Calculated properties

Pt atom occupying an Ru site in amorphous Ru₅₀Ta₅₀, mean over sites by PBEsol on r²SCAN geometries (remark: not checked against measurements; a learned potential made the glass; only 2 sites gave a value; sites were chosen for an easy hop of the host's atom) => binding energy to a neighboring Ru vacancy (positive = attractive) 0.20 eV, energy barrier for hopping into an adjacent Ru vacancy 0.81 eV
Li atom occupying an Ru site in amorphous Ru₃₇Ta₃₇N₂₆, mean over sites by r²SCAN (remark: not checked against measurements; a learned potential made the glass; only 1 site gave a value; sites were chosen for an easy hop of the host's atom) => binding energy to a neighboring Ru vacancy (positive = attractive) 0.39 eV
Ag on Ru's site in amorphous Ru50Zr50, mean over sites by PBEsol on r²SCAN geometries (remark: not checked against measurements; a learned potential made the glass; sites were chosen for an easy hop of the host's atom) => binding energy to a neighboring Ru vacancy (positive = attractive) -0.01 eV, energy barrier for hopping into an adjacent Ru vacancy 0.75 eV